First-principles data

SiH₄* → SiH₃* + H* on F-precovered, Si-terminated TaSi₂(101̄2) (19.6 F/nm²), 1.53 nm² cell by optB88-vdW//rev-vdW-DF2 (remark: the same calculation in rev-vdW-DF2 missed its lab check on clean surfaces' barriers; the layer has a lower arrangement that the search missed; the surface itself rearranges; may include a further rebuilding of the surface; only an estimate, as no saddle converged; a reactant or product has no intact minimum) → energy of the activated complex relative to the reactant in the gas phase 2.17 eV